Simulation summary

Compound & Case & Method & Remark & ¹¹⁵In quadrupole coupling C_Q (eQV_zz/h) [MHz] \\
\hline
low-density non-crystalline InGaZnO₄ (mass density 4.75 g/cm³) & In atom (bonded to 4 O at 1.99 to 2.14 Å), defect-free, quenched sample 7 & r2SCAN with semicore states & such values missed their lab check, which had only other elements; a learned potential made the glass & -389 \\
amorphous In-Ga mixed oxide with a molar In-to-Ga ratio of 1:1 & In atom (bonded to 5 O at 2.01 to 2.44 Å), defect-free, quenched sample 1 & HSE06 on r2SCAN geometries & such values missed their lab check, which had only other elements; a learned potential made the glass & 186 \\